First-principles data

Formula & System & Functional & Effective coordination number of N & Mean bond length of N [Å] \\
\hline
zb-GaN:Sr,Ti with Sr on 8.33% and Ti on 8.33% of cation sites & stress-free, one quasi-random Ga40Sr4Ti4N48 cell & r2SCAN+rVV10 & 3.7 & 1.955 \\
planar-constrained hexagonal h-Ga0.75Sc0.25N with 16.7% of the cations replaced by La & stress-free, one quasi-random Ga28Sc12La8N48 cell & r2SCAN+rVV10 & 3.5 & 2.043 \\
Zn-Hf co-doped wurtzite AlN with 4.17% Zn and 4.17% Hf on the cation sites & stress-free, one quasi-random Al44Zn2Hf2N48 cell & r2SCAN+rVV10 & 3.9 & 1.900 \\
wurtzite Al0.67Sc0.33N with 8.33% B on the cation sublattice & stress-free, one quasi-random Al28Sc16B4N48 cell & r2SCAN+rVV10 & 3.1 & 1.843 \\
Zn-V co-doped wurtzite AlN with 8.33% Zn and 4.17% V on the cation sites & stress-free, one quasi-random Al42Zn4V2N48 cell & r2SCAN+rVV10 & 3.9 & 1.891 \\
B3-type Al0.75Sc0.25N with Gd at 8.33% cation-site occupancy & stress-free, one quasi-random Al32Sc12Gd4N48 cell & r2SCAN+rVV10 & 3.7 & 1.956 \\
wurtzite Al0.67Sc0.33N with 8.33% La on the cation sublattice & (0001) film at +3% biaxial strain, one quasi-random Al28Sc16La4N48 cell & r2SCAN+rVV10 & 3.7 & 1.998 \\
Mg-Ta co-doped wurtzite AlN with 16.7% Mg and 8.33% Ta on the cation sites & (0001) film at 0% biaxial strain, one quasi-random Al36Mg8Ta4N48 cell & r2SCAN+rVV10 & 3.9 & 1.917 \\